Computed values

Formula  Space group  System  expt.  Theory  Result
R-Nb2O5  C2/m  +1.5% biaxial strain in the (100) plane  unstrained Nb2O5 (phase not stated): electron mass 3 m_e (density-of-states)  hybrid DFT (HSE06)  me* 0.74 m0
monoclinic CdCu4S8Sn2Zn  C2  +2% biaxial strain in the (001) plane  -  DFT (LDA)  calculated VBM–CBM gap 0.2 eV
triclinic Ag6Au2Mn  P-1  -  -  optPBE-vdW  magnetic moment 0.5 Bohr magnetons per atom
trigonal CaH2S2  P-3m1  on the lattice of SrH2S2  -  revPBE0  calculated minimum direct band gap 5.591 eV
D022 Pd3Ta  I4/mmm  +1% biaxial strain in the (110) plane, other dimensions held  -  MS-PBEl  density of electronic states g(E) within roughly 0.2 eV on either side of the Fermi level 0.348 states/eV per atom; average Fermi velocity 5.369 10⁵ m/s
tetragonal CdHgP4Si2  I-4  on the lattice of MgHgSi2P4  -  DFT-PBEsol  directionally averaged hole effective mass (harmonic mean) 0.243 m0
tetragonal C4OZr8  P-4m2  +0.5% biaxial strain in the (001) plane  -  DFT (r2SCAN)  volume 16 Å3/atom
cubic NiO6Sr2U  Fm-3m  -  -  r²SCAN+SOC  magnetic moment 0.2 Bohr magnetons per atom
rhombohedral Bi3In3SSe7  R3m  +2.25% biaxial strain in the (11-20) plane  -  DFT (r2SCAN)  density of electronic states g(E) within roughly 0.4 eV on either side of the Fermi level 0.241 states/eV per atom
VSn3S7Se  P3m1  -2% biaxial strain in the (0001) plane  -  rVV10  strain perpendicular to the (0001) plane 2.090 %
tetragonal RhSi2Zn  P4/nmm  -  -  DFT (LDA)  formation enthalpy -0.3 eV/atom
LiSbS2  Pnma  at 3 GPa  -  M08-HX  calculated VBM–CBM gap 4.8 eV